Simulation summary

Q: What does r2SCAN meta-GGA give for the (11-1) Ag2HgSnSeS3 surface (Cm)?
A: The E_surf is 0.3 J m⁻².

Q: What does DD-r2SCANH with spin-orbit coupling give for BeCdSn2P4 (I-4)?
A: The difference between the lowest direct and fundamental band gaps (E_dir − Eg) in DD-r2SCANH is 0.03 eV.

Task: estimate the r2SCAN+rVV10 result for Al2BiP (I-42d).
Answer: modulus of elasticity in shear 37 GPa and elastic modulus 94 GPa

Task: estimate the r2SCAN+U result for VMoO2 (Pc).
Answer: modulus of elasticity in shear 66 GPa and elastic modulus 174 GPa

Task: estimate the r2SCAN meta-GGA result for ScZr5N4 (C2/m).
Answer: formation energy from the elements -1.6 eV atom⁻¹

Q: What does r2SCAN+rVV10 give for Ga3AlO6 (R-3)?
A: The formation energy from the elements is -2.4 eV atom⁻¹.

Q: What does r2SCAN meta-GGA give for Be2PbSnP4 (I-4)?
A: The shallow-donor binding energy in the hydrogenic effective-mass approximation is 23.8 meV, the effective donor Bohr radius aD is 20.5 angstrom and the static permittivity εs in the screened Coulomb potential of a point charge is 14.5.

Q: What does r2SCAN meta-GGA give for TaMo3B2C2 (Amm2)?
A: The modulus of elasticity in shear is 213 GPa and the elastic modulus is 526 GPa.